First-principles data

We ran EAM (force field) on Pt₄AgTiCu₄ (space group Pmmm, no. 47) (remark: doubtful: it relaxed to a cell whose proportions differ from the given one's by over 8%; without LO-TO splitting) and found that its highest Γ-point phonon frequency is 263 cm-1. When La2Ti2O7 (space group C2/m) is calculated with r²SCAN, the heat of formation is -3.60 eV/atom. We ran r²SCAN on YCo₃B₂ (space group P6/mmm, no. 191) (P = 5 GPa) and found that its unit-cell parameter a is 4.966 Å, its unit-cell edge length c is 2.932 Å, its crystal density is 7.619 g/cm³, its nearest-neighbor distance averaged over all atoms is 2.187 Å, its shortest Co–neighbor distance in the first coordination shell is 2.050 Å and its longest Co bond length in the first coordination shell is 2.050 Å. Experimentally, YCo3B2 (P6/mmm) at ambient pressure has a = 5.033 Å (298 K). We ran PET-MAD-S 1.6+D3(BJ) (machine-learned potential) on LiGeP (space group P3m1, no. 156) and found that its bulk modulus B_0 is 47 GPa. We ran PBEsol on MgSbSe₂I (space group C2/m, no. 12) ([100] axis strained uniaxially by +1.6%) (remark: without LO-TO splitting) and found that its highest Γ-point phonon frequency is 276 cm-1. When In₃AlAs₂Sb₂ (space group Pmm2, no. 25) ([010] axis strained uniaxially by +2%) is calculated with GAM, the lowest zone-centre optic mode frequency (negative when imaginary) is 41.69 cm-1. When L12 Ni₃Ge (-4.5% (111) biaxial strain) is calculated with rVV10, the Fermi velocity averaged over the Fermi surface is 1.583 10⁵ m/s, the energy relative to the unstrained structure is 61.69 meV/atom and the half-trace of the in-plane stress tensor (compression negative) is -20.87 GPa. When LiHfPtAl (space group F-43m, no. 216) is calculated with PBEsol, the bulk modulus B_0 is 146 GPa. We ran OFR2 on ZrTiSe₃Te (space group P3m1, no. 156) and found that its DOS near E_F (about ±0.2 eV) is 0.235 states/eV per atom. When Ti4Ru4C3N (space group I4mm) is calculated with r²SCAN, the lowest zone-centre optic mode frequency (negative when imaginary) is 89.68 cm-1. We ran GAM on Sr₂NiCuP₂ (space group P-6m2, no. 187) and found that its V/N is 20.7 Å3/atom. When ScSbSe3 (space group P21/m) (+2% uniaxial strain along [100], other dimensions held) is calculated with HSE06+D3(BJ), the calculated band gap is 1.03 eV.